{"formula": "gaseous LuOCl⁺", "case": "doublet, cation of: chlorooxolutetium", "xc": "ωB97X-D3(BJ)", "Hirshfeld charge of the lutetium atom [e]": 1.37, "Hirshfeld charge of the oxygen atom [e]": -0.23, "Hirshfeld charge of the chlorine atom [e]": -0.14, "net Hirshfeld spin population at the Lu site": 0.05, "net Hirshfeld spin population at the O site": 0.92, "net Hirshfeld spin population at the Cl site": 0.02}